Relaxed structures from a DFT study of Hf(NH2)CpCl2 adsorbed on Hf/N-terminated HfN(100)

They can include metastable forms and reference structures, such as a clean host or a free molecule. Learned potentials proposed many of the starting structures, and made any amorphous part.

A slab (C5Cl2H7Hf41N41), relaxed in rev-vdW-DF2 with the first 40 atoms held:
96
Lattice="10.1277 0 0 0 10.1277 0 0 0 25" pbc="T T F"
N 0.01 0 6
Hf 5.074 0 6
N 3.048 1.013 6
Hf 8.112 1.013 6
Hf 1.023 2.026 6
N 6.087 2.026 6
Hf 4.061 3.038 6
N 9.125 3.038 6
N 2.035 4.051 6
Hf 7.099 4.051 6
Hf 0.01 5.064 6
N 5.074 5.064 6
Hf 3.048 6.077 6
N 8.112 6.077 6
N 1.023 7.089 6
Hf 6.087 7.089 6
N 4.061 8.102 6
Hf 9.125 8.102 6
Hf 2.035 9.115 6
N 7.099 9.115 6
Hf 0.01 0 8.265
N 5.074 0 8.265
Hf 3.048 1.013 8.265
N 8.112 1.013 8.265
N 1.023 2.026 8.265
Hf 6.087 2.026 8.265
N 4.061 3.038 8.265
Hf 9.125 3.038 8.265
Hf 2.035 4.051 8.265
N 7.099 4.051 8.265
N 0.01 5.064 8.265
Hf 5.074 5.064 8.265
N 3.048 6.077 8.265
Hf 8.112 6.077 8.265
Hf 1.023 7.089 8.265
N 6.087 7.089 8.265
Hf 4.061 8.102 8.265
N 9.125 8.102 8.265
N 2.035 9.115 8.265
Hf 7.099 9.115 8.265
Hf 5.057 0.003 10.509
Hf 8.144 1.02 10.531
Hf 4.029 3.029 10.514
Hf 7.111 4.036 10.517
Hf 0.013 5.026 10.519
Hf 3.042 6.061 10.508
Hf 6.087 7.081 10.521
Hf 9.132 8.109 10.516
Hf 2.026 9.139 10.528
N 0.017 0.006 10.583
N 3.047 1.013 10.564
N 6.083 2.021 10.561
N 9.121 3.034 10.551
N 2.034 4.051 10.578
N 5.071 5.047 10.557
N 8.123 6.074 10.558
N 1.022 7.079 10.562
N 4.053 8.101 10.558
N 7.095 9.117 10.553
Hf 1.022 2.022 10.651
Hf 6.077 2.018 12.693
Hf 5.083 5.069 12.694
Hf 8.096 6.072 12.695
Hf 1.029 7.077 12.691
Hf 4.069 8.085 12.696
Hf 7.081 9.1 12.691
Hf 3.081 0.976 12.822
N 8.071 0.991 12.826
N 4.078 3.042 12.772
Hf 9.089 3.036 12.849
Hf 2.054 4.062 12.848
N 7.076 4.052 12.816
N 0.003 5.075 12.788
N 3.054 6.081 12.795
N 9.116 8.069 12.812
N 2.046 9.066 12.817
N 5.097 10.107 12.788
Hf 10.119 10.089 12.83
N 1.036 2.041 12.908
N 6.084 7.081 12.854
H 9.466 8.997 14.928
N 9.293 3.217 15.072
Hf 0.86 1.772 15.162
H 9.587 4.169 15.314
Cl 3.412 1.131 15.355
Cl 2.054 4.122 15.425
H 8.469 3.008 15.636
C 9.857 9.758 15.617
H 8.056 0.897 16.007
H 1.804 9.029 16.042
C 9.069 0.615 16.289
C 0.976 9.68 16.309
C 9.837 1.159 17.349
C 0.967 0.504 17.36
H 1.79 0.71 18.038
H 9.525 1.953 18.023

A slab (C5Cl2H7Hf41N41), relaxed in rev-vdW-DF2 with the first 40 atoms held:
96
Lattice="10.1277 0 0 0 10.1277 0 0 0 25" pbc="T T F"
N 0.01 0 6
Hf 5.074 0 6
N 3.048 1.013 6
Hf 8.112 1.013 6
Hf 1.023 2.026 6
N 6.087 2.026 6
Hf 4.061 3.038 6
N 9.125 3.038 6
N 2.035 4.051 6
Hf 7.099 4.051 6
Hf 0.01 5.064 6
N 5.074 5.064 6
Hf 3.048 6.077 6
N 8.112 6.077 6
N 1.023 7.089 6
Hf 6.087 7.089 6
N 4.061 8.102 6
Hf 9.125 8.102 6
Hf 2.035 9.115 6
N 7.099 9.115 6
Hf 0.01 0 8.265
N 5.074 0 8.265
Hf 3.048 1.013 8.265
N 8.112 1.013 8.265
N 1.023 2.026 8.265
Hf 6.087 2.026 8.265
N 4.061 3.038 8.265
Hf 9.125 3.038 8.265
Hf 2.035 4.051 8.265
N 7.099 4.051 8.265
N 0.01 5.064 8.265
Hf 5.074 5.064 8.265
N 3.048 6.077 8.265
Hf 8.112 6.077 8.265
Hf 1.023 7.089 8.265
N 6.087 7.089 8.265
Hf 4.061 8.102 8.265
N 9.125 8.102 8.265
N 2.035 9.115 8.265
Hf 7.099 9.115 8.265
Hf 8.073 1.008 10.516
Hf 1.031 2.014 10.51
Hf 4.074 3.003 10.516
Hf 7.09 4.033 10.511
Hf 0.008 5.058 10.523
Hf 3.055 6.085 10.521
Hf 6.08 7.114 10.527
Hf 9.109 8.104 10.507
Hf 2.063 9.118 10.526
N 3.045 1.007 10.564
N 6.086 2.03 10.565
N 9.12 3.021 10.558
N 2.047 4.049 10.561
N 5.073 5.054 10.559
N 8.104 6.076 10.558
N 1.018 7.091 10.556
N 4.068 8.11 10.582
N 7.098 9.115 10.565
N 0.006 10.126 10.564
Hf 5.074 0 10.662
Hf 9.135 3.049 12.693
Hf 2.025 4.046 12.698
Hf 5.081 5.056 12.689
Hf 8.119 6.061 12.696
Hf 1.004 7.074 12.693
Hf 0.002 10.122 12.692
Hf 3.009 1.02 12.823
N 8.126 1.025 12.778
N 0.992 2.03 12.786
N 4.062 3.053 12.78
N 7.103 4.054 12.815
N 3.037 6.044 12.817
N 6.095 7.044 12.82
Hf 4.04 8.062 12.823
N 9.146 8.085 12.784
N 1.994 9.094 12.816
Hf 7.126 9.085 12.823
N 5.082 0.016 12.905
Hf 6.092 2.03 12.89
N 0.008 5.057 12.856
H 3.489 6.955 14.904
N 5.991 1.844 15.146
Hf 4.982 9.945 15.147
Cl 2.96 1.452 15.353
Cl 7.509 9.319 15.353
H 6.91 1.841 15.6
H 5.432 2.576 15.594
C 3.869 7.712 15.603
H 5.965 7.027 15.98
H 2.06 8.966 15.998
C 5.13 7.663 16.262
C 3.073 8.686 16.27
C 5.119 8.619 17.312
C 3.849 9.251 17.316
H 5.946 8.835 17.984
H 3.526 10.038 17.993
